r²SCAN+SOC predicts that a Sb-on-Ge substitution (Sb_Ge) (10-fold site) in ordered Hf0.25Ti0.75Ge0.5Si1.5 (C2) (1/6 substitution) has a density of states within about 0.4 eV of the Fermi level of 0.315 states/eV per atom.

r²SCAN+D3(BJ) predicts that Cd substituting for Ta in 2H-TaS2 (P63/mmc) (1 in 8) (remark: doubtful: the cells may differ in a second way, such as a distortion that only some of them made, so their differences needn't come from the stated change) has a density of states within about 0.4 eV of the Fermi level of 0.521 states/eV per atom.

AM05 predicts that TiRuIrSn (I-4m2) has a density of states within about 0.4 eV of the Fermi level of 0.387 states/eV per atom.

DFT-PBEsol predicts that a neutral Rh-on-Sb antisite (5-fold site) in La2YRh4Sb3 (P-4m2) (30-atom cell) has a density of states within about 0.4 eV of the Fermi level of 0.686 states/eV per atom.

r²SCAN+SOC predicts that a neutral Pd vacancy (V_Pd) (site 2 of 2) in Ti5Pd3 (P4/mmm) (simulation box of 32 atoms) has a density of states within about 0.4 eV of the Fermi level of 0.905 states/eV per atom.

r²SCAN+D3(BJ) predicts that a Bi-on-vanadium substitution (Bi_V) (next to 6 S) in MoVS3Se (P3m1) (1/6 substitution) has a density of states within about 0.4 eV of the Fermi level of 0.159 states/eV per atom, a spin polarisation near the Fermi level of 24.59 %, a net spin moment of the cell of 4.107 μB and a largest spin moment on one atom of 1.115 μB.

HISS predicts that an In-on-Sn substitution (In_Sn) in hexagonal Mn3Sn (1/6 substitution) (remark: doubtful: the result may owe much to the strain of another method's geometry) has a density of states within about 0.4 eV of the Fermi level of 0.429 states/eV per atom, a spin polarisation near the Fermi level of -54.48 %, a net spin moment of the cell of 73.84 μB and a largest spin moment on one atom of 4.202 μB.

HSE12 predicts that Cl substituting for S (site 2 of 2) in a sheet of NiCuS4 (1 in 24) has a density of states within about 0.4 eV of the Fermi level of 0.225 states/eV per atom.

HSE12 predicts that ZrNb3C3 (R3m) has a density of states within about 0.4 eV of the Fermi level of 0.426 states/eV per atom.

DFT-HSE06 predicts that a Pb-on-Si substitution (Pb_Si) in YCuSi (P4/nmm) (1/8 substitution) has a density of states within about 0.4 eV of the Fermi level of 0.247 states/eV per atom.

rev-vdW-DF2 gives Ti4TaRu (C2/m) a density of states within about 0.4 eV of the Fermi level of 1.188 states/eV per atom.

vdW-DF gives a neutral Te vacancy (V_Te) in SnPtS3Te (P3m1) (simulation box of 24 atoms) (remark: doubtful: it relaxed to a cell whose proportions differ from the given one's by over 8%) a density of states within about 0.4 eV of the Fermi level of 0.353 states/eV per atom.